1. Cu₃Pd₄Ge(100) surface in I4/mmm, no. 139: r²SCAN r2SCAN molecular adsorption energy of CO₂ -0.13 eV
2. HgGd(110) surface in Pm-3m, no. 221: r²SCAN r2SCAN molecular adsorption energy of CO₂ -2.42 eV
3. TiHfN(100) surface in Cmmm, no. 65: r²SCAN r2SCAN molecular adsorption energy of CO₂ -3.15 eV
4. InBi in F-43m, (110) surface: r²SCAN r2SCAN molecular adsorption energy of CO₂ -0.14 eV
5. Sn₄Cu₉Ba(001) surface in I4/mcm, no. 140: r²SCAN r2SCAN molecular adsorption energy of CO₂ -0.30 eV
6. Au₂Er(110) surface in I4/mmm, no. 139: r²SCAN r2SCAN molecular adsorption energy of CO₂ -0.48 eV
7. CaZn10Al2 in Fmmm, (111) surface: r²SCAN r2SCAN molecular adsorption energy of CO₂ -0.66 eV